DFT results

orthorhombic Cu$_{2}$Se$_{3}$ (Cmcm, orthorhombic) | r2SCAN+rVV10 | maximum distance from Cu to its first-shell neighbors 2.642 angstrom
orthorhombic InAl$_{2}$P$_{2}$As (Imm2, orthorhombic) | HSE06 | formation energy per atom -0.6 eV atom⁻¹
orthorhombic ZnHg$_{3}$S$_{2}$Se$_{2}$ (Fmm2, orthorhombic) | r2SCAN (remark: doubtful: the gap is so narrow that the bands may be crossed or inverted) | computed E$_{g}$^dir 0.090 eV
SnSSe (P63mc), +2% biaxial strain in the (0001) plane | rev-vdW-DF2 (remark: without LO-TO splitting) | highest optical phonon frequency at Γ 296 cm^-1
monoclinic In$_{2}$SSe$_{2}$ (Cc, monoclinic) | PBEsol (remark: without LO-TO splitting) | highest optical phonon frequency at Γ 334 cm^-1
orthorhombic NbB$_{4}$ (Immm, orthorhombic) | SCAN | density of states N(E) averaged over approximately E$_{F}$ ± 0.2 eV 0.286 states/eV per atom
triclinic C$_{3}$H$_{5}$NTe$_{2}$ (P-1, triclinic) | r2SCAN+D3(BJ) (remark: doubtful) | harmonic average of the effective mass of holes over crystal directions 2.213 m_0
Ba2CoSeO6 (Fm-3m) | PBEsol | cell volume per atom 13 Å³/atom